Simulation summary

HSE06 run on silver nickel fluoride AgNiF3 [#148] finished: magnitude of the largest Ni magnetic moment within atomic spheres = 1.76 μ_B